With r2SCAN, we obtain for ilmenite-type ZnTiO3 (space group R-3) (remark: without LO-TO splitting) a highest phonon wavenumber at q = 0 (without LO–TO splitting) of 705 1/cm.
With r2SCAN, we obtain for a F interstitial defect (F_i) in niobium(III) oxide (Nb2O3) (space group C2/c) (remark: with a doubt in its output, with the framework broken) an interstitial fluorine binding energy of 1.93 eV.
Calculations on CsHg(NO3)Br2 (space group P63/mmc) with r2SCAN+rVV10, averaged at 300 K (remark: or more) yield a mean hole effective mass m_h* of 50.00 mₑ.
With the RPA on parting layers (on PBEsol's orbitals, with r2SCAN+rVV10's spacing and relaxation), we obtain for InTaO3 (space group R-3) a RPA interlayer binding energy of 12.4 meV/Å².
With the study of a defect in HSE06 (with r2SCAN+rVV10's lattice and size correction), we obtain for a H interstitial defect (H_i) in MgSnAsP (space group I2_12_12_1) a HSE06 donor ionization energy of 0.39 eV, an acceptor transition level of the defect above the valence band maximum (HSE06) of 1.34 eV, a distance of the deepest charge transition level from the closer band edge, calculated with HSE06 of 0.39 eV and a HSE06 formation energy of H_i⁺ at the VBM (H2 gas reference) of 0.41 eV.
Calculations on zirconium diselenide (ZrSe2) (space group R-3m) with r2SCAN+rVV10 yield a formation energy per atom of -1.54 eV/atom.
With r2SCAN+rVV10, we obtain for HgCd2SeS2 (space group Imm2) a volume per atom of 26.3 Å³ per atom.
With r2SCAN, we obtain for a Li interstitial defect (Li_i) in Zr3Al3C5 (space group P6_3/mmc) an interstitial lithium binding energy of -1.33 eV, an intercalation voltage for one added Li atom of -1.33 V, a ΔV on adding one Li atom of 5.0 Å³ and a net cell magnetic moment change ΔM for one added Li atom of 0.00 μB.
With the study of doping limits (r2SCAN, against HSE06's band edges), we obtain for olivine-type LiInGeO4 an n-type doping limit below the conduction band minimum of -0.42 eV.
Calculations on AgPd5Se8(311) (space group F-43m) with r2SCAN yield a surface energy of 0.56 J m⁻².
Calculations on AgCuIn2Sn2S8 (space group C222_1) with r2SCAN+rVV10 yield a magnetization M of 0.00 Bohr magnetons per atom.
With r2SCAN+rVV10, we obtain for MgCd3Te4 (space group Amm2) a shear modulus G of 13 GPa and an elastic modulus of 36 GPa.